First-principles data

With PET-MAD-S 1.6 (machine-learned potential), we obtain for ScSeF (P4/nmm) an average volume per atom of 15.2 Å³ per atom.

Calculations on AgCuSc2Se4 (Cm) (at 6 GPa) with DFT-LDA yield an average volume per atom of 19.0 Å³ per atom.

With r²SCAN+D3(BJ), we obtain for ZnCdSn2O6 (R3) an average volume per atom of 11.8 Å³ per atom.

With vdW-DF3-opt2, we obtain for GeTe2 (Pbcn) an average volume per atom of 30.0 Å³ per atom.